Within DFT-r2SCAN, the (001) surface of SrSO4 [I41/a] is found to have a surface energy σ of 0.5 J m-2.
Ag4Hg4V3O12(AsO4) [C2] was studied in DFT-r2SCAN, where its Young modulus equals 35 GPa.
The (130) surface of C49 TiSi2 [Cmcm] was studied in DFT-PBEsol, where its work function Φ equals 4.3 eV. Experimentally, TiSi2 (Fddd) has a work function of 4 eV.
ZnAl2SiN4 [Pmn21] was studied in DFT-HSE06, where its calculated VBM–CBM gap equals 5.2 eV.